Simulation summary

Q: What does DFT-r2SCAN give for Cu₃OF₅ in Pc, monoclinic?
A: The net magnetic moment is 0.0 μB/atom.

Task: estimate the r²SCAN+U result for Mn₄SiO₇ in P6₃, hexagonal.
Answer: net magnetic moment 0.0 μB/atom